AM05 gives Cu2CrScO4 (space group C2/m) (remark: doubtful: it includes the strain energy of another functional's geometry) a formation energy of -1.89 eV/atom.

PET-OMAD-S (machine-learned potential) gives hafnium molybdenum silicide (HfMoSi) (space group No. 189) a formation energy of -0.72 eV/atom.

PBEsol gives orthorhombic KCN (space group No. 59) a formation energy of -0.24 eV/atom. When KCN (Fm-3m) is measured, the formation enthalpy is -113 kJ/mol (298 K).

SCAN predicts that magnesium zinc oxide (Mg<sub>2</sub>Zn<sub>3</sub>O<sub>5</sub>) (space group No. 139) (remark: doubtful: it includes the strain energy of another functional's geometry) has a formation energy of -2.16 eV/atom.

HSE06 predicts that the Pd-Au compound PdAu (space group No. 166) (remark: doubtful: it includes the strain energy of another functional's geometry) has a formation energy of -0.10 eV/atom.

HSE06 gives BaCo<sub>2</sub>SbAs (space group No. 107) (remark: doubtful: the cells may be in different spin or electronic states, so their differences needn't come from the stated change) a formation energy of -0.29 eV/atom.

r2SCAN gives Cs<sub>4</sub>Cd<sub>2</sub>SeS<sub>3</sub> (space group No. 8) a formation energy of -1.22 eV/atom.

PET-OMat-S (machine-learned potential) gives SnSiS<sub>2</sub>Se<sub>2</sub> (space group No. 5) a formation energy of -0.44 eV/atom.